Calculated properties

At the transition-state theory on r2SCAN+rVV10 (no better than guessing on published processes) level, the initial uptake of RuO4 after the inhibitor butanethiol (100 Pa; a full layer wherever it stays) on bare TiN(100) vs. amorphous SiO2 (4.1 OH nm⁻²) (10 Pa precursor partial pressure) (remark: this method missed its lab check on sticking probabilities; first steps on ideal surfaces, not a film's selectivity; one patch of a glass that a learned potential made; the limits are for a further step that takes 1 s or no time; the slab has a lower form; this approach missed its lab check on selectivity; uptake on TiN(100) is rough) shows a lower-bound estimate of the decadic logarithm of the uptake-rate ratio of TiN(100) to SiO2 at 150 °C of -0.2, a lower-bound estimate of the decadic logarithm of the uptake-rate ratio of TiN(100) to SiO2 at 250 °C of 0.0, a lower-bound estimate of the decadic logarithm of the uptake-rate ratio of TiN(100) to SiO2 at 350 °C of 0.1, an upper limit of the base-10 logarithm of the uptake rate on TiN(100) relative to SiO2 at 150 °C of 11.8, an upper limit of the base-10 logarithm of the uptake rate on TiN(100) relative to SiO2 at 250 °C of 12.0 and an upper limit of the base-10 logarithm of the uptake rate on TiN(100) relative to SiO2 at 350 °C of 12.2.